DFT results

| crystal | space group | system | measured | method | remark | result |
|---|---|---|---|---|---|---|
| Ru$_2$PtAl$_3$ | Cmmm | - | - | r2SCAN | - | lowest q = 0 optical phonon frequency ν$_{opt}$ (minus sign if imaginary) 112.1 1/cm |
| tetragonal KRb3Pt2H4 | P-4m2 | uniaxial strain ∥ [100]: -2.4% | - | r2SCAN | - | lowest q = 0 optical phonon frequency ν$_{opt}$ (minus sign if imaginary) 34.66 1/cm; average ε$_∞$ 3.231; orientationally averaged refractive index in the long-wavelength limit 1.798 |
| Ba$_2$Sr$_2$AsSbI$_2$ | P2/m | - | - | HSE06 | - | lowest q = 0 optical phonon frequency ν$_{opt}$ (minus sign if imaginary) 18.12 1/cm |
| Ti$_2$VB$_6$ | P6/mmm | - | - | MACE-MPA-0 (machine-learned potential) | - | lowest q = 0 optical phonon frequency ν$_{opt}$ (minus sign if imaginary) 249.3 1/cm |
| In2PAs | P3m1 | +2.4% biaxial strain in the (0001) plane | - | r2SCAN | - | lowest q = 0 optical phonon frequency ν$_{opt}$ (minus sign if imaginary) 39.35 1/cm |
| Ag$_2$HgGeSe$_2$Te$_2$ | Fmm2 | -3% uniaxial strain along [100] | - | PBEsol | - | lowest q = 0 optical phonon frequency ν$_{opt}$ (minus sign if imaginary) 15.10 1/cm |
| hexagonal close-packed ruthenium | - | +3% uniaxial strain along [11-20], other dimensions held | - | PET-OMAD-S (machine-learned potential) | - | lowest q = 0 optical phonon frequency ν$_{opt}$ (minus sign if imaginary) 203.2 1/cm |
| tin disulfide (SnS$_2$) | Fd$\bar{3}$m | - | - | r2SCAN | - | lowest q = 0 optical phonon frequency ν$_{opt}$ (minus sign if imaginary) 63.67 1/cm |
| hafnium oxide (HfO$_2$) | Pca2$_1$ | -1% biaxial strain in the (001) plane | unstrained HfO2 (phase not stated): thermal conductivity = 1.67 W/(m K) (311 K) | r2SCAN | - | lowest q = 0 optical phonon frequency ν$_{opt}$ (minus sign if imaginary) 125.4 1/cm; orientation-averaged phonon thermal conductivity at 300 K 13.18 W/mK; directionally averaged lattice thermal conductivity at 300 K without isotope scattering 13.22 W/mK |
| rhombohedral NaRuF6 | R-3 | ε_biax = -0.5% in the (0001) plane | - | HSE06 | doubtful: it relaxed to a cell whose proportions differ from the given one's by over 8% | lowest q = 0 optical phonon frequency ν$_{opt}$ (minus sign if imaginary) 29.36 1/cm |
| ScIr$_2$Ga | Fm$\bar{3}$m | +2% biaxial strain in the (110) plane | - | SevenNet-l3i5 (machine-learned potential) | - | lowest q = 0 optical phonon frequency ν$_{opt}$ (minus sign if imaginary) 98.37 1/cm |
| Ba$_2$AsCl | R$\bar{3}$m | on the lattice of Ba2PCl | - | LDA | - | lowest q = 0 optical phonon frequency ν$_{opt}$ (minus sign if imaginary) 81.13 1/cm |
| Cu4MnSe4 | I-42m | at 4 GPa | - | PBEsol | - | lowest q = 0 optical phonon frequency ν$_{opt}$ (minus sign if imaginary) 58.10 1/cm |
| Cu3Au-type TiIr$_3$ | - | +2% biaxial strain in the (111) plane, other dimensions held | - | MACE-MPA-0 (machine-learned potential) | - | lowest q = 0 optical phonon frequency ν$_{opt}$ (minus sign if imaginary) 107.2 1/cm |
| AgGa$_2$Al$_5$ | Fmmm | - | - | PET-MAD-S 1.6 (machine-learned potential) | - | lowest q = 0 optical phonon frequency ν$_{opt}$ (minus sign if imaginary) 65.44 1/cm |
| Ba$_2$HfTiRh$_2$As$_4$ | C222 | on the lattice of Ba2HfTiRh2P4 | - | PET-OMAD-S (machine-learned potential) | - | lowest q = 0 optical phonon frequency ν$_{opt}$ (minus sign if imaginary) 76.70 1/cm |
| C15 NbCr$_2$ | - | +1.5% biaxial strain in the (001) plane | - | r2SCAN | - | lowest q = 0 optical phonon frequency ν$_{opt}$ (minus sign if imaginary) 190.1 1/cm |
| CuCoP | F-43m | - | - | r2SCAN | - | lowest q = 0 optical phonon frequency ν$_{opt}$ (minus sign if imaginary) 218.7 1/cm |
| LaGaSe$_2$ | P2$_1$ | - | - | MACE-MPA-0 (machine-learned potential) | - | lowest q = 0 optical phonon frequency ν$_{opt}$ (minus sign if imaginary) 49.58 1/cm |
| silicon diselenide (SiSe$_2$) | I$\bar{4}$2d | at 3 GPa | - | r2SCAN | - | lowest q = 0 optical phonon frequency ν$_{opt}$ (minus sign if imaginary) 82.88 1/cm; orientation-averaged phonon thermal conductivity at 300 K 7.269 W/mK; κ$_L$ perpendicular to c at 300 K 6.344 W/mK; c-axis phonon thermal conductivity κ$_{ph}$ at T = 300 K 9.118 W/mK; directionally averaged lattice thermal conductivity at 300 K without isotope scattering 7.644 W/mK |
| ZnInGe | P4/nmm | - | - | PET-OMAD-S (machine-learned potential) | - | lowest q = 0 optical phonon frequency ν$_{opt}$ (minus sign if imaginary) -30.14 1/cm |
| NiIr3Co4 | C222 | - | - | PET-OMat-S (machine-learned potential) | - | lowest q = 0 optical phonon frequency ν$_{opt}$ (minus sign if imaginary) 92.62 1/cm |
| GaAl3P2As2 | Pmm2 | at 6 GPa | - | r2SCAN | - | lowest q = 0 optical phonon frequency ν$_{opt}$ (minus sign if imaginary) 84.89 1/cm; orientation-averaged phonon thermal conductivity at 300 K 42.54 W/mK; directionally averaged lattice thermal conductivity at 300 K without isotope scattering 43.03 W/mK |
| Cd3Se2Te | Imm2 | - | - | SevenNet-0 (machine-learned potential) | - | lowest q = 0 optical phonon frequency ν$_{opt}$ (minus sign if imaginary) 36.66 1/cm |